{"compound": "SiI₃_ads → SiI₂_ads + I_ads on silicon-terminated NbSi₂(101̄2)", "method": "rev-vdW-DF2", "d(I–Si) at the transition state for the bond being cleaved [angstrom]": 3.25, "ν_imag of the transition state (magnitude, slab frozen) [1/cm]": 46, "net Bader charge on the adsorbate in the activated complex [e]": -0.52, "ΔE_ZPE‡ for the forward reaction [eV]": -0.01}
{"compound": "cyclo[CH(SiI)CHCHCHCH]* → cyclo[CH(Si)CHCHCHCH]* + I* on Si-terminated IrSi(011) (b < a < c)", "method": "rev-vdW-DF2", "d(I–Si) at the transition state for the bond being cleaved [angstrom]": 5.42, "ν_imag of the transition state (magnitude, slab frozen) [1/cm]": 34, "net Bader charge on the adsorbate in the activated complex [e]": -0.61, "ΔE_ZPE‡ for the forward reaction [eV]": -0.03}